Simulation summary

trigonal Ge₅C (space group P3m1) by vdW-DF2 → volume 22.0 Å³ per atom
rhombohedral HgZn₄STe₄ (space group R3m) by PET-MAD-S 1.6 (machine-learned potential) → lowest optical phonon at the zone centre (negative if imaginary) 21.83 cm⁻¹
tetragonal Pt₂AuIn (space group P4/mmm) by HSE06 → density of states within about 0.2 eV of the Fermi level 0.159 states/eV per atom, mean Fermi velocity 6.639 10⁵ m/s
orthorhombic Ag₆BiSb (space group Pmm2) by TASK → density of states within about 0.4 eV of the Fermi level 0.226 states/eV per atom